DFT results

With transition-state theory on r²SCAN+rVV10, we obtain for the etch step *Nb + *F → NbF(g) (the Nb is an adatom, and takes F from the terrace) on (110) surface of niobium carrying 0.8 F per nm² on the terrace (1.23 nm² cell) (remark: not checked against measurements; a higher saddle may lie on the way; the products lie above the transition state) a log10 of the first-order rate constant k (s⁻¹) for crossing the barrier at 25 °C of 4.2, a log10 of the first-order rate constant k (s⁻¹) for crossing the barrier at 250 °C of 8.0 and a log10 of the first-order rate constant k (s⁻¹) for crossing the barrier at 600 °C of 10.0.

Calculations on the reaction SiH2* → SiH* + H* (decomposition of an adsorbed fragment; the group's H moves to a surface Si atom that is bonded to its site) bridging neighbouring atoms of two dimers in one row (Si and Si) on otherwise adsorbate-free Si(001)-(2×1) (2.36 nm² cell) with transition-state theory on r²SCAN+rVV10 (remark: this method missed its lab check on barriers; the reference surface relaxed to a lower form) yield a base-10 logarithm of the barrier-crossing rate constant in s⁻¹ at 400 °C of 6.0, a base-10 logarithm of the barrier-crossing rate constant in s⁻¹ at 600 °C of 7.6, a base-10 logarithm of the barrier-crossing rate constant in s⁻¹ at 800 °C of 8.7 and a base-10 logarithm of the barrier-crossing rate constant in s⁻¹ at 1000 °C of 9.4.

Calculations on the reaction PH3(g) → PH2* + H* (dissociative adsorption) at two bonded surface atoms (bare Ge and bare Ge) on Si(110) surface with its remaining dangling bonds terminated by H (1.25 nm² cell) with transition-state theory on HSE06-D3(BJ)//r²SCAN+rVV10 with a ωB97M-V cluster correction (remark: r2SCAN+rVV10 missed its lab check on barriers) yield a common logarithm of the rate constant in s⁻¹ for the adsorbed reactant to cross the barrier at 800 °C of 7.6 and a common logarithm of the rate constant in s⁻¹ for the adsorbed reactant to cross the barrier at 1000 °C of 8.3.

Calculations on the reaction SiH4(g) → SiH3* + H* (dissociative adsorption) at the two atoms of one dimer (bare Si and bare Si) on clean silicon (001) 2×1 surface with one arsenic atom just beneath the site (2.36 nm² cell) with transition-state theory on HSE06-D3(BJ)//r²SCAN+rVV10 (remark: r2SCAN+rVV10 missed its lab check on barriers; its electronic state is in doubt) yield a common logarithm of the rate constant in s⁻¹ for the adsorbed reactant to cross the barrier at 800 °C of 10.4 and a common logarithm of the rate constant in s⁻¹ for the adsorbed reactant to cross the barrier at 1000 °C of 10.7.

Calculations on the reaction O-Ru(C5H5)* + H2 → O-RuH* + CpH (co-reactant's ligand exchange; following O-H* + RuCp2 → O-Ru(C5H5)* + CpH; the grafted Ru is bonded to one O and one OH of the surface) on hydroxylated α-cristobalite SiO$_2$(101) with 4.9 single silanols per nm² (1.63 nm² cell) with transition-state theory on r²SCAN+rVV10 (remark: this method missed its lab check on barriers; a spin crossing wasn't calculated; the products lie above the transition state) yield a common logarithm of the rate constant in s⁻¹ for the adsorbed reactant to cross the barrier at 300 °C of -0.6 and a common logarithm of the rate constant in s⁻¹ for the adsorbed reactant to cross the barrier at 400 °C of 1.4.

With transition-state theory on ωB97M-V//r²SCAN+rVV10, we obtain for the reaction Be (adatom) + In (top layer) → Be (top layer) + In (adatom) (an adatom's exchange into the top layer) on unpassivated clean InAs(110) surface (1.57 nm² cell) (remark: not checked against measurements) a base-10 logarithm of the barrier-crossing rate constant in s⁻¹ at 400 °C of 9.2, a base-10 logarithm of the barrier-crossing rate constant in s⁻¹ at 550 °C of 9.8 and a base-10 logarithm of the barrier-crossing rate constant in s⁻¹ at 700 °C of 10.3.

With transition-state theory on HSE06-D3(BJ)//r²SCAN+rVV10 with a ωB97M-V cluster correction, we obtain for the reaction H* + H* → H2(g) (recombinative desorption) at the two atoms of one dimer (Si-H and Si-H) on H-covered Si0.25Ge0.75(001)-2×1 (2.51 nm² cell) (remark: r2SCAN+rVV10 missed its lab check on barriers; one random arrangement of the alloy) a base-10 logarithm of the barrier-crossing rate constant in s⁻¹ at 300 °C of -10.9, a base-10 logarithm of the barrier-crossing rate constant in s⁻¹ at 400 °C of -7.3 and a base-10 logarithm of the barrier-crossing rate constant in s⁻¹ at 500 °C of -4.6.

With transition-state theory on rev-vdW-DF2//r²SCAN+rVV10, we obtain for the ligand transfer O* + Hacac → O-H* + acac*, which hands acac to a top Ti atom (originally bonded to 5 O) on bare anatase TiO2(101) (1.55 nm² cell) (remark: not checked against measurements; a lower path may exist) a lg(k/s⁻¹) at 150 °C, reactant already adsorbed of 10.1, a lg(k/s⁻¹) at 250 °C, reactant already adsorbed of 10.6 and a lg(k/s⁻¹) at 350 °C, reactant already adsorbed of 11.0.

With transition-state theory on rev-vdW-DF2//r²SCAN+rVV10, we obtain for the reaction N-H* + Si(OEt)4 → N-Si(OEt)3* + EtOH (first ligand exchange) on β-Si$_3$N$_4$(0001) bearing 6.0 NH$_2$ groups and 6.0 NH groups per nm² (1.50 nm² cell) (remark: r2SCAN+rVV10 missed its lab check on barriers; a higher saddle may lie on the way) a common logarithm of the rate constant in s⁻¹ for the adsorbed reactant to cross the barrier at 100 °C of -2.1, a common logarithm of the rate constant in s⁻¹ for the adsorbed reactant to cross the barrier at 200 °C of 1.0, a common logarithm of the rate constant in s⁻¹ for the adsorbed reactant to cross the barrier at 300 °C of 3.0 and a common logarithm of the rate constant in s⁻¹ for the adsorbed reactant to cross the barrier at 400 °C of 4.4.

With transition-state theory on r²SCAN+rVV10, we obtain for the reaction N2H4 → NH2* + NH2* (dissociative adsorption) on clean Ru(0001) (1.01 nm² cell) (remark: this method missed its lab check on barriers) a common logarithm of the rate constant in s⁻¹ for the adsorbed reactant to cross the barrier at 100 °C of 8.5, a common logarithm of the rate constant in s⁻¹ for the adsorbed reactant to cross the barrier at 200 °C of 9.5, a common logarithm of the rate constant in s⁻¹ for the adsorbed reactant to cross the barrier at 300 °C of 10.1 and a common logarithm of the rate constant in s⁻¹ for the adsorbed reactant to cross the barrier at 400 °C of 10.5.

With transition-state theory on rev-vdW-DF2//r²SCAN+rVV10, we obtain for the reaction H* + H* → H2(g) (recombinative desorption) at the two atoms of one dimer (Si-H and Si-H) on H-terminated Si$_{0.75}$Ge$_{0.25}$(001)-(2×1) at the in-plane lattice parameter of Si (−1.0% strain) (2.36 nm² cell) (remark: r2SCAN+rVV10 missed its lab check on barriers; one random arrangement of the alloy) a base-10 logarithm of the barrier-crossing rate constant in s⁻¹ at 400 °C of -4.8, a base-10 logarithm of the barrier-crossing rate constant in s⁻¹ at 600 °C of -0.6, a base-10 logarithm of the barrier-crossing rate constant in s⁻¹ at 800 °C of 2.0 and a base-10 logarithm of the barrier-crossing rate constant in s⁻¹ at 1000 °C of 3.8.

With transition-state theory on RPBE//r²SCAN+rVV10, we obtain for the reaction NH2* + H* → NH3(g) (recombinative desorption) at two neighbouring top atoms (Ga-NH2 and Ga-H) on In$_{0.25}$Ga$_{0.75}$N(0001) with H background coverage around the reaction site (H on three top atoms in four, 1.11 nm² cell) (remark: r2SCAN+rVV10 missed its lab check on barriers; one random arrangement of the alloy; the products lie above the transition state) a base-10 logarithm of the barrier-crossing rate constant in s⁻¹ at 700 °C of 6.9, a base-10 logarithm of the barrier-crossing rate constant in s⁻¹ at 900 °C of 8.0 and a base-10 logarithm of the barrier-crossing rate constant in s⁻¹ at 1100 °C of 8.7.

With transition-state theory on RPBE//r²SCAN+rVV10, we obtain for the etch step *Hf + *NH2 + HF(g) + NH3(g) → *Hf-F + NH3(g) + NH3(g) (HF turning NH2 into NH3, with NH3 as the proton's relay) on aminated monoclinic HfO$_2$ (001), bearing 3.8 bridging NH$_2$ per nm² and 3.8 bridging OH per nm² (1.06 nm² cell) (remark: not checked against measurements; a lower path may exist; the products lie above the transition state; the surface is metastable, as it has a lower form) a lg(k/s⁻¹) at 25 °C, reactant already adsorbed of 10.9 and a lg(k/s⁻¹) at 250 °C, reactant already adsorbed of 11.5.

With transition-state theory on r²SCAN+rVV10, we obtain for the reaction AlMe2(OiPr) → AlMe(OiPr)* + Me* (dissociative adsorption) on clean Mo(110) (1.12 nm² cell) (remark: this method missed its lab check on barriers; a higher saddle may lie on the way; the saddle covers only a later part of the step) a log k (base 10, s⁻¹) relative to the beginning of the reaction pathway, T = 100 °C of 11.9.

Calculations on the reaction SiH2Cl* → SiH2* + Cl* (further dissociation; following SiH2Cl2 → SiH2Cl* + Cl*; the grafted Si is bonded to two Ir of the surface) on clean Ir(111) (1.02 nm² cell) with transition-state theory on r²SCAN+rVV10 (remark: not checked against measurements; a ligand had already left the adsorbed group, unlike in the equation; the starting fragment isn't quite the equation's) yield a base-10 logarithm of the barrier-crossing rate constant in s⁻¹ at 100 °C of 10.0, a base-10 logarithm of the barrier-crossing rate constant in s⁻¹ at 200 °C of 10.5, a base-10 logarithm of the barrier-crossing rate constant in s⁻¹ at 300 °C of 10.8 and a base-10 logarithm of the barrier-crossing rate constant in s⁻¹ at 400 °C of 11.1.

With transition-state theory on RPBE//r²SCAN+rVV10, we obtain for the reaction H* + H* → H2(g) (recombinative desorption) at neighbouring atoms of two dimers in one row (Si-H and Si-H) on H-covered Si(001)-2×1, with one P atom as the first atom's partner in its dimer (no H on P, 2.36 nm² cell) (remark: r2SCAN+rVV10 missed its lab check on barriers) a base-10 logarithm of the barrier-crossing rate constant in s⁻¹ at 400 °C of -1.4, a base-10 logarithm of the barrier-crossing rate constant in s⁻¹ at 600 °C of 2.2, a base-10 logarithm of the barrier-crossing rate constant in s⁻¹ at 800 °C of 4.5 and a base-10 logarithm of the barrier-crossing rate constant in s⁻¹ at 1000 °C of 6.0.